rhombohedral Al3 O6 Sc1 (R3) / LDA (remark: doubtful: it includes the strain energy of another functional's geometry) / formation energy per atom -3.5 eV per atom
GaBSb2 (R3m) / WC (remark: doubtful: it includes the strain energy of another functional's geometry) / formation energy per atom 0.3 eV per atom
monoclinic Cd1 Mg6 O8 Zn1 (C2/m) / MACE-MPA-0 (machine-learned potential) / formation energy per atom -2.4 eV per atom
Pb2MnFeO6 (P4/mmm) / PBE (remark: doubtful: it includes the strain energy of another functional's geometry) / formation energy per atom -1.4 eV per atom
tetragonal Co1 La1 P1 S1 (P4/nmm) / PBEsol / formation energy per atom -1.2 eV per atom
cubic Ge7 Si1 (P-43m) / MACE-MPA-0 (machine-learned potential) / formation energy per atom 0.0 eV per atom
orthorhombic Co3 Cu1 (Cmmm) / RPBE / formation energy per atom 0.1 eV per atom
orthorhombic In2 O3 (Pnma) / PBE / formation energy per atom -1.3 eV per atom; vs expt.: In2 O3 (Ia-3): formation enthalpy -221.3 kcal/mol, or -1.919 eV/atom (298 K)
tetragonal Ca1 Nb2 O6 Sr1 (P4/mmm) / r2SCAN (remark: doubtful: it includes the strain energy of another functional's geometry) / formation energy per atom -3.1 eV per atom
Pb3Si (P-4m2) / PET-OMAD-S (machine-learned potential) / formation energy per atom 0.4 eV per atom
Pb6GaBi (R-3m) / PET-OMat-S (machine-learned potential) / formation energy per atom 0.1 eV per atom
WGeO4 (R-3m) / SCAN (remark: doubtful: it includes the strain energy of another functional's geometry) / formation energy per atom -1.7 eV per atom